DFT results

crystal	space group	system	functional	remark	result
NiCuAl(010) slab	No. 63	11.7 Å thick layer	N12	doubtful: it includes the strain energy of another functional's geometry	surface energy 2.2 J/m²
ZrRhAs	No. 216	-	WC	-	calculated largest eigenvalue gap in the neighborhood of the Fermi level 1.320 eV; calculated highest occupied to lowest unoccupied eigenvalue gap 1.320 eV
TiCu3Al2	P63/mmc	(10-10) surface, 3.5 Å film	DFT (PBEsol)	-	E_vac − EF 4.4 eV
Po2Bi2Se	R-3m	neutral Bi vacancy, 35-atom cell	rVV10	doubtful: the moment doesn't fit the electron count, so bands are partly filled on this k-mesh	net spin magnetic moment per cell 0.513 μ_B; largest local spin magnetic moment μ_spin 0.079 μ_B
WMo2Se3Te3	-	neutral Te_Se center (next to 3 Mo) in a sheet, supercell of 27 atoms	hybrid DFT (HSE06)	-	vertical distance between the top and bottom atoms 3.793 Å; avg. 1NN radial relaxation around the defect (+ outward, − inward) 0.022 Å; max. displacement of host atoms 0.066 Å
WPt	No. 38	neutral v_W center (next to 8 Pt and 4 W), Pt-rich limit, 36-atom supercell	PET-OMAD-S (machine-learned potential)	-	energy of formation 2.2 eV
Ga4Al2AsSb5	P1	B substituting for Ga (site 2 of 4), 1 in 12	M08-HX	-	calculated largest eigenvalue gap in the neighborhood of the Fermi level 2.510 eV; calculated highest occupied to lowest unoccupied eigenvalue gap 2.510 eV
NaCdVO4	No. 63	Cl_O center (2-fold site), 1 out of 16	DFT (PBEsol)	-	substitution energy E_sub 2.7 eV
Au3In3Sn2	-	(110) slab, ~10 Å thick ({110} of the parent tetragonal lattice), outermost In replaced by Sb	DFT (r2SCAN)	-	E_vac − EF 4.5 eV
MgRuGa	No. 107	-	DFT (PBEsol)	-	formation energy -0.2 eV per atom
AuAg3In8(111) slab	No. 221	11.4 Å thick layer	HISS	doubtful: it includes the strain energy of another functional's geometry	surface energy 0.6 J/m²
ordered La4SbTe2Se0.5S0.5	No. 12	-	r²SCAN+SOC	doubtful: it includes the strain energy of another functional's geometry	formation energy -1.9 eV per atom